{"formula": "Sr2LaWO6", "sg": "P-1", "xc": "r2SCAN+U", "hole mass (at 4° from [1−11]) [m_e]": 6.1, "hole mass (at 8° from [1−1−1]) [m_e]": 10, "hole mass (at 9° from [110]) [m_e]": 41}